Computed values

When an In atom (bonded to 5 O; 3.93 Å from the defect) at interstitial H (charge +1; as a hydroxyl; nearest metals In at 2.7 Å, In at 2.8 Å, Zn at 2.9 Å, In at 3.2 Å and In at 3.6 Å) in underdense amorphous InGaZnO₄ of density 4.75 g/cm³ is calculated with r²SCAN (remark: not checked against measurements; a learned potential made the glass; includes a lasting rearrangement of the glass; without the cell's charged background, about 0.2 eV higher per unit of positive charge; with the core hole its sign may differ), the In 1s BE shift (initial state only) vs. mean In BE of the defect-free film is -0.28 eV and the In 1s BE shift (initial state only, same atom, defective minus pristine) is 0.05 eV.